Computed values

Ni2RhB (Pnma), (010) surface, slab: large by RPBE → adsorption energy of C by RPBE 2.05 eV, adsorption energy of O by RPBE -0.38 eV, adsorption energy of C less that of O by RPBE 2.435 eV